r²SCAN gives Ag2BiAlS4 (Pmn2_1) (remark: without LO-TO splitting) a highest zone-center phonon frequency of 458 cm⁻¹.
r2SCAN + spin-orbit coupling gives holes in the valence band of CsBrF6 (R-3) (remark: The holes are so heavy that they may hop rather than move in bands, which the calculation assumes) a Seebeck coefficient at 900 K (doping 1e+18 per cm³) of 838 μV/K, a Seebeck coefficient at 900 K (doping 1e+19 per cm³) of 639 μV/K, a Seebeck coefficient at 900 K (doping 1e+20 per cm³) of 440 μV/K and a Seebeck coefficient at 900 K (doping 1e+21 per cm³) of 238 μV/K.